Simulation summary

r2SCAN run on NiCo2Mo2 (space group I4/mmm) (remark: doubtful: it includes the strain energy of another functional's geometry) finished: E_f = 0.17 eV atom⁻¹